First-principles data

formula; symmetry; functional; Fröhlich parameter max(αe, αh) with r²SCAN phonons
monoclinic yttrium borate; -; r2SCAN's bands and phonons, by Fröhlich's formula; 6.7
wurtzite beryllium telluride; -; r2SCAN's bands and phonons, by Fröhlich's formula; 0.2
BaYCuSe3; Cmcm, orthorhombic; r2SCAN's bands and phonons, by Fröhlich's formula; 1.7